DFT results

α-cristobalite SiO2(101) with 4.9 single silanols per nm², band of the Mo-Cl stretch of Cl bonded to Mo (one mode per cell) at the reacting site after the step O-MoCl4* + AlMe3 → O-MoMeCl3* + AlMe2Cl (earlier: MoCl5 binds at O-H and loses Cl as HCl), 1.6 nm² cell
functional: r2SCAN+rVV10
remark: such values missed their lab check in r2SCAN+rVV10; the product may have lower forms; less sure, as it couples to atoms that were held
harmonic vibrational frequency: 398 cm^-1
harmonic vibrational frequency upon H-to-D isotopic substitution: 389 cm^-1

Ru(dmbd)(CO)3 adsorbed on Al-terminated RuAl(100) precovered with 1.2 dmbd per nm², 1.61 nm² cell, dmbd: 2,3-dimethylbutadiene
functional: optB88-vdW//rev-vdW-DF2
remark: the same calculation in rev-vdW-DF2 missed its lab check on clean surfaces
surface binding energy of the adsorbate, E_b (negative if bound): -1.59 eV